1. monoclinic Sn5Te6 (C2/m), (1 1 0) face, t_film = 6.2 Å: HSE06 (remark: doubtful: it includes the strain energy of another functional's geometry) surface energy 0.14 J/m²
2. monoclinic AgSi2As3 (Cc): OFR2 (remark: doubtful: it includes the strain energy of another functional's geometry) formation energy 0.01 eV per atom
3. TaIrCo (P63/mmc), (10-10) surface, 3.7 Å film: r2SCAN work function 4.03 eV
4. CdHgZnS3 (P21), In substituting for Hg, 1 in 6: r2SCAN lattice constant a 7.048 Å, lattice constant b 6.593 Å, lattice constant c 7.048 Å, mean distance from the doped site to its 4 nearest neighbours 2.538 Å, change in volume per atom 0.921 %
5. Heusler HfPd2Al: PBEsol theoretical band gap 0.00 eV [observed: band gap 0 eV (L2_1, a metal, no gap)]
6. monoclinic In2PSb (P21/m), (0 0 1) face, t_film = 10.8 Å: PBEsol theoretical band gap 0.00 eV
7. triclinic vanadia (P-1): r2SCAN theoretical band gap 1.89 eV [observed: V2O5 (orthorhombic, Pmmn): optical gap 2.2 eV (single crystal, optical absorption edge)]
8. trigonal Mg3RhPt2 (P-3m1), (10-10) face, t_film = 3.8 Å: HSE06 theoretical band gap 0.00 eV
9. trigonal NaLiReI6 (P312): PBEsol (remark: not the ground state; doubtful: it includes the strain energy of another functional's geometry) energy of mixing from Li2ReI6 and Na2ReI6 in the P-31m structure 4.871 meV/atom
10. orthorhombic Ba4MnTaO8 (Cmmm), neutral H in an interstitial position, cell size N_atoms = 28: r2SCAN largest shift of a host atom 0.331 Å
11. monoclinic CsKAgSb (P21/m), Ge substituting for Sb, 1-in-8 replacement: B1WC theoretical widest gap near the Fermi level 1.208 eV, theoretical gap between filled and empty levels 1.208 eV, net spin moment of the cell 1 μB, largest spin moment on one atom 0.234 μB
12. 2H-niobium diselenide (P63/mmc), Al substituting for Nb, 1-in-8 replacement: LDA (remark: doubtful: the cells may differ in a second way, such as a distortion that only some of them made, so their differences needn't come from the stated change) density of states within about 0.4 eV of the Fermi level 0.680 states/eV per atom
13. orthorhombic FePd5 (Cmmm), (0 1 0) face, t_film = 17.2 Å: HSE06 (remark: doubtful: it includes the strain energy of another functional's geometry) surface energy 1.42 J/m²
14. orthorhombic MgAg2TeSe4 (Imma): PBEsol lowest optical phonon at the zone centre (negative if imaginary) 33.83 cm⁻¹
15. rhombohedral SrAu4CuGa2 (R-3m), Ag substituting for Cu, 1-in-4 replacement: PBEsol substitution energy 0.32 eV
16. hexagonal HfPdNiAl (P63mc): PBEsol formation energy -0.72 eV per atom
17. hexagonal SrHOBr (P63mc), (11-20) face, t_film = 8.3 Å: HSE06 surface energy 0.37 J/m²
18. Zn3V2O8 (Cmce), Fe substituting for V, 1 in 4: optB86b-vdW (remark: doubtful: it includes the strain energy of another functional's geometry) substitution energy 5.90 eV
19. ZrRhGa (P-62m), (10-10) surface, 6.2 Å film: HSE06 theoretical band gap 0.00 eV
20. Ba2Al4Si3Ge (C222), Sb substituting for Si (5-fold site), 1 in 9: PBEsol density of states within about 0.4 eV of the Fermi level 0.382 states/eV per atom
21. tetragonal Ti2WCu (P4/mmm), neutral missing Ti atom, 32-site supercell, all Δμ = 0 relative to the elemental phases: r2SCAN+D3(BJ)-ATM formation energy 3.46 eV
22. copper(II) tetracyanoborate, P substituting for N (site 1 of 3) in a sheet, 1-in-8 replacement: HSE12 theoretical widest gap near the Fermi level 4.471 eV, theoretical gap between filled and empty levels 4.471 eV, net spin moment of the cell 1 μB, largest spin moment on one atom 0.835 μB
23. monoclinic Ga2Si2O7 (C2/m), Pb substituting for Ga, 1-in-8 replacement: r2SCAN theoretical widest gap near the Fermi level 2.729 eV, theoretical gap between filled and empty levels 0.366 eV
24. orthorhombic LaY3Te4 (Cmmm), neutral La on the Y site (site 1 of 2), 32-site supercell, all Δμ = 0 relative to the elemental phases: SevenNet-0 (machine-learned potential) formation energy -0.33 eV